First-principles data

| crystal | system | method | effective coordination number of Pb | mean bond length of Pb [Å] | effective coordination number of Hf | mean bond length of Hf [Å] | effective coordination number of Zr | mean bond length of Zr [Å] |
|---|---|---|---|---|---|---|---|---|
| Pb-doped polar orthorhombic Hf₀.₅Zr₀.₅O₂ (Pca2₁) with Pb on 9.38% of cation sites and charge-compensating vacancies on 4.69% of O sites | zero stress, one Zr₁₅Hf₁₄Pb₃O₆₁ special quasirandom structure (SQS) | r2SCAN+rVV10 | 5.6 | 2.426 | 6.4 | 2.115 | 6.4 | 2.138 |